Task: estimate the r²SCAN result for rhombohedral TiTa(PO₄)₃ in No. 148.
Answer: magnetization M 0.00 μB/atom